Computed values

We ran r2SCAN meta-GGA on tetragonal Mg-Zr-Co compound Mg₂ZrCo [#99] (remark: metallic, and in good metals electrons carry most of the heat) and found that its ratio of bulk modulus to shear modulus is 1.36, its longitudinal wave velocity is 5.38 km/s, its shear wave velocity is 3.28 km/s, its average elastic wave velocity v_m is 3.62 km/s, its T_D is 402 K and its minimum lattice thermal conductivity is 0.93 W/m·K.

We ran r2SCAN meta-GGA on TaVGaC [P63mc] (remark: metallic, and in good metals electrons carry most of the heat) and found that its ratio of bulk modulus to shear modulus is 1.60, its longitudinal wave velocity is 6.00 km/s, its shear wave velocity is 3.51 km/s, its average elastic wave velocity v_m is 3.89 km/s, its T_D is 492 K and its minimum lattice thermal conductivity is 1.3 W/m·K.

We ran r2SCAN meta-GGA on tetragonal LaMnSbO [#129] and found that its ratio of bulk modulus to shear modulus is 1.77, its longitudinal wave velocity is 4.23 km/s, its shear wave velocity is 2.40 km/s, its average elastic wave velocity v_m is 2.67 km/s, its T_D is 285 K and its minimum lattice thermal conductivity is 0.65 W/m·K.

When hexagonal Zr₄GaC₂As [#187] is calculated with r2SCAN meta-GGA (remark: metallic, and in good metals electrons carry most of the heat), the ratio of bulk modulus to shear modulus is 1.59, the longitudinal wave velocity is 6.42 km/s, the shear wave velocity is 3.75 km/s, the average elastic wave velocity v_m is 4.16 km/s, the T_D is 485 K and the minimum lattice thermal conductivity is 1.2 W/m·K.

When C10H11NO4S [P-1] is calculated with r2SCAN+rVV10, the ratio of bulk modulus to shear modulus is 2.14, the longitudinal wave velocity is 3.19 km/s, the shear wave velocity is 1.71 km/s, the average elastic wave velocity v_m is 1.91 km/s, the T_D is 266 K and the minimum lattice thermal conductivity is 0.80 W/m·K.

We ran r2SCAN meta-GGA on monoclinic Rh-Pt-Ga compound RhPt₂Ga₈ [#12] (remark: metallic, and in good metals electrons carry most of the heat) and found that its ratio of bulk modulus to shear modulus is 2.66, its longitudinal wave velocity is 4.03 km/s, its shear wave velocity is 2.01 km/s, its average elastic wave velocity v_m is 2.26 km/s, its T_D is 265 K and its minimum lattice thermal conductivity is 0.70 W/m·K.

When Ag9AlS6 [P1] is calculated with r2SCAN meta-GGA, the ratio of bulk modulus to shear modulus is 5.34, the longitudinal wave velocity is 3.55 km/s, the shear wave velocity is 1.38 km/s, the average elastic wave velocity v_m is 1.56 km/s, the T_D is 172 K and the minimum lattice thermal conductivity is 0.48 W/m·K.

When tetragonal La-Y-Bi compound La₃YBi₂ [#115] is calculated with r2SCAN+rVV10 (remark: metallic, and in good metals electrons carry most of the heat), the ratio of bulk modulus to shear modulus is 2.08, the longitudinal wave velocity is 3.34 km/s, the shear wave velocity is 1.81 km/s, the average elastic wave velocity v_m is 2.02 km/s, the T_D is 186 K and the minimum lattice thermal conductivity is 0.37 W/m·K.

We ran r2SCAN+rVV10 on γ-CsPbCl₃ and found that its ratio of bulk modulus to shear modulus is 3.10, its longitudinal wave velocity is 2.81 km/s, its shear wave velocity is 1.33 km/s, its average elastic wave velocity v_m is 1.50 km/s, its T_D is 137 K and its minimum lattice thermal conductivity is 0.29 W/m·K. When CsPbCl3 (cubic perovskite, Pm-3m) is measured, the longitudinal speed of sound is 2.594 km/s (single crystal, 323 K, isotropic Hill average from single-crystal elastic constants, ultrasonic pulse), the transverse speed of sound is 1.166 km/s (single crystal, 323 K, isotropic Hill average from single-crystal elastic constants, ultrasonic pulse) and the Debye temperature is 119 K (single crystal, 323 K, from elastic constants, isotropic Hill average from single-crystal elastic constants, ultrasonic pulse).

We ran r2SCAN+rVV10 on monoclinic Bi₂InSe₄Cl [#12] and found that its ratio of bulk modulus to shear modulus is 1.79, its longitudinal wave velocity is 3.02 km/s, its shear wave velocity is 1.71 km/s, its average elastic wave velocity v_m is 1.90 km/s, its T_D is 191 K and its minimum lattice thermal conductivity is 0.41 W/m·K.

When rhombohedral Sn₃W(PO₄)₆ [#146] is calculated with r2SCAN meta-GGA, the ratio of bulk modulus to shear modulus is 1.44, the longitudinal wave velocity is 5.34 km/s, the shear wave velocity is 3.21 km/s, the average elastic wave velocity v_m is 3.55 km/s, the T_D is 441 K and the minimum lattice thermal conductivity is 1.1 W/m·K.

We ran r2SCAN meta-GGA on trigonal Ca-Pd-Ag compound Ca₄Pd₂Ag₃ [#164] (remark: metallic, and in good metals electrons carry most of the heat) and found that its ratio of bulk modulus to shear modulus is 2.62, its longitudinal wave velocity is 3.61 km/s, its shear wave velocity is 1.81 km/s, its average elastic wave velocity v_m is 2.03 km/s, its T_D is 213 K and its minimum lattice thermal conductivity is 0.50 W/m·K.

When cubic cadmium indium sulfide (CdIn₂S₄) [#227] is calculated with r2SCAN meta-GGA, the ratio of bulk modulus to shear modulus is 3.00, the longitudinal wave velocity is 4.70 km/s, the shear wave velocity is 2.26 km/s, the average elastic wave velocity v_m is 2.54 km/s, the T_D is 265 K and the minimum lattice thermal conductivity is 0.63 W/m·K. In the lab, it shows a Debye temperature of 480 K (200 K, calorimetric, effective value from heat capacity at this temperature).

We ran r2SCAN meta-GGA on trigonal cobalt selenide (Co₇Se₈) [#152] (remark: metallic, and in good metals electrons carry most of the heat) and found that its ratio of bulk modulus to shear modulus is 2.19, its longitudinal wave velocity is 4.45 km/s, its shear wave velocity is 2.37 km/s, its average elastic wave velocity v_m is 2.65 km/s, its T_D is 313 K and its minimum lattice thermal conductivity is 0.81 W/m·K.

When monoclinic niobium molybdenum telluride (Nb₂MoTe₆) [#12] is calculated with r2SCAN+rVV10 (remark: metallic, and in good metals electrons carry most of the heat), the ratio of bulk modulus to shear modulus is 1.78, the longitudinal wave velocity is 3.05 km/s, the shear wave velocity is 1.73 km/s, the average elastic wave velocity v_m is 1.92 km/s, the T_D is 191 K and the minimum lattice thermal conductivity is 0.40 W/m·K.

When orthorhombic Nb-Cu compound Nb₂Cu [#69] is calculated with r2SCAN meta-GGA (remark: metallic, and in good metals electrons carry most of the heat), the ratio of bulk modulus to shear modulus is 3.83, the longitudinal wave velocity is 5.00 km/s, the shear wave velocity is 2.20 km/s, the average elastic wave velocity v_m is 2.48 km/s, the T_D is 294 K and the minimum lattice thermal conductivity is 0.83 W/m·K.

When Hf6PtIn2 [P-62m] is calculated with r2SCAN meta-GGA (remark: metallic, and in good metals electrons carry most of the heat), the ratio of bulk modulus to shear modulus is 1.97, the longitudinal wave velocity is 4.04 km/s, the shear wave velocity is 2.22 km/s, the average elastic wave velocity v_m is 2.48 km/s, the T_D is 265 K and the minimum lattice thermal conductivity is 0.61 W/m·K.

When CaNiGeSi [Cmcm] is calculated with r2SCAN meta-GGA (remark: metallic, and in good metals electrons carry most of the heat), the ratio of bulk modulus to shear modulus is 1.82, the longitudinal wave velocity is 5.82 km/s, the shear wave velocity is 3.28 km/s, the average elastic wave velocity v_m is 3.65 km/s, the T_D is 421 K and the minimum lattice thermal conductivity is 1.0 W/m·K.

We ran r2SCAN meta-GGA on tetragonal lanthanum tin oxide (La₂SnO₂) [#139] (remark: metallic, and in good metals electrons carry most of the heat) and found that its ratio of bulk modulus to shear modulus is 1.80, its longitudinal wave velocity is 4.08 km/s, its shear wave velocity is 2.31 km/s, its average elastic wave velocity v_m is 2.57 km/s, its T_D is 265 K and its minimum lattice thermal conductivity is 0.58 W/m·K.

We ran r2SCAN meta-GGA on Hf2Zn3Al [Pmm2] (remark: metallic, and in good metals electrons carry most of the heat) and found that its ratio of bulk modulus to shear modulus is 1.40, its longitudinal wave velocity is 5.01 km/s, its shear wave velocity is 3.03 km/s, its average elastic wave velocity v_m is 3.35 km/s, its T_D is 390 K and its minimum lattice thermal conductivity is 0.94 W/m·K.

When orthorhombic Cs(NH₃)NH₂ [#62] is calculated with r2SCAN meta-GGA, the ratio of bulk modulus to shear modulus is 2.20, the longitudinal wave velocity is 2.79 km/s, the shear wave velocity is 1.48 km/s, the average elastic wave velocity v_m is 1.66 km/s, the T_D is 217 K and the minimum lattice thermal conductivity is 0.62 W/m·K.

We ran r2SCAN meta-GGA on Zr6TiBi2 [P-62m] (remark: metallic, and in good metals electrons carry most of the heat) and found that its ratio of bulk modulus to shear modulus is 2.11, its longitudinal wave velocity is 4.44 km/s, its shear wave velocity is 2.39 km/s, its average elastic wave velocity v_m is 2.67 km/s, its T_D is 279 K and its minimum lattice thermal conductivity is 0.63 W/m·K.

When monoclinic Li₂ZnGeS₄ [#7] is calculated with r2SCAN meta-GGA, the ratio of bulk modulus to shear modulus is 2.03, the longitudinal wave velocity is 5.08 km/s, the shear wave velocity is 2.77 km/s, the average elastic wave velocity v_m is 3.09 km/s, the T_D is 339 K and the minimum lattice thermal conductivity is 0.80 W/m·K.

We ran r2SCAN meta-GGA on tetragonal silver indium gallium sulfide (Ag₂InGaS₄) [#82] and found that its ratio of bulk modulus to shear modulus is 3.66, its longitudinal wave velocity is 4.26 km/s, its shear wave velocity is 1.91 km/s, its average elastic wave velocity v_m is 2.15 km/s, its T_D is 225 K and its minimum lattice thermal conductivity is 0.55 W/m·K.

We ran r2SCAN meta-GGA on cubic Y-Mg-Ir compound Y₄MgIr [#216] (remark: metallic, and in good metals electrons carry most of the heat) and found that its ratio of bulk modulus to shear modulus is 2.52, its longitudinal wave velocity is 3.91 km/s, its shear wave velocity is 1.99 km/s, its average elastic wave velocity v_m is 2.23 km/s, its T_D is 221 K and its minimum lattice thermal conductivity is 0.48 W/m·K.

When orthorhombic Hf₂Se₃S [#31] is calculated with r2SCAN+rVV10, the ratio of bulk modulus to shear modulus is 1.60, the longitudinal wave velocity is 3.02 km/s, the shear wave velocity is 1.76 km/s, the average elastic wave velocity v_m is 1.96 km/s, the T_D is 200 K and the minimum lattice thermal conductivity is 0.43 W/m·K.

We ran r2SCAN meta-GGA on orthorhombic Mg-Rh-Al compound MgRhAl₄ [#51] (remark: metallic, and in good metals electrons carry most of the heat) and found that its ratio of bulk modulus to shear modulus is 1.78, its longitudinal wave velocity is 6.58 km/s, its shear wave velocity is 3.73 km/s, its average elastic wave velocity v_m is 4.14 km/s, its T_D is 479 K and its minimum lattice thermal conductivity is 1.2 W/m·K.

We ran r2SCAN meta-GGA on trigonal Ho₂O₂(CN₂) [#164] and found that its ratio of bulk modulus to shear modulus is 4.79, its longitudinal wave velocity is 5.01 km/s, its shear wave velocity is 2.02 km/s, its average elastic wave velocity v_m is 2.29 km/s, its T_D is 286 K and its minimum lattice thermal conductivity is 0.88 W/m·K.

We ran r2SCAN meta-GGA on rhombohedral YOF and found that its ratio of bulk modulus to shear modulus is 2.11, its longitudinal wave velocity is 6.76 km/s, its shear wave velocity is 3.65 km/s, its average elastic wave velocity v_m is 4.07 km/s, its T_D is 514 K and its minimum lattice thermal conductivity is 1.4 W/m·K.

When triclinic C₆H₆As₂Cl₄N₂ [#2] is calculated with r2SCAN+rVV10, the ratio of bulk modulus to shear modulus is 2.09, the longitudinal wave velocity is 2.80 km/s, the shear wave velocity is 1.51 km/s, the average elastic wave velocity v_m is 1.69 km/s, the T_D is 206 K and the minimum lattice thermal conductivity is 0.54 W/m·K.

We ran r2SCAN meta-GGA on calcium oxide (CaO) and found that its ratio of bulk modulus to shear modulus is 1.43, its longitudinal wave velocity is 8.19 km/s, its shear wave velocity is 4.93 km/s, its average elastic wave velocity v_m is 5.45 km/s, its T_D is 677 K and its minimum lattice thermal conductivity is 1.7 W/m·K. Experiment gives it a longitudinal speed of sound of 8.155 km/s (rock salt, 298 K, Hill average of single-crystal constants, ultrasonic pulse), a transverse speed of sound of 4.928 km/s (rock salt, 298 K, Hill average of single-crystal constants, pulse ultrasonics) and a Debye temperature of 654 K (lime, from elastic constants).

We ran r2SCAN+U on BaTi8O16 [C2/c] and found that its ratio of bulk modulus to shear modulus is 3.12, its longitudinal wave velocity is 6.76 km/s, its shear wave velocity is 3.20 km/s, its average elastic wave velocity v_m is 3.60 km/s, its T_D is 465 K and its minimum lattice thermal conductivity is 1.4 W/m·K.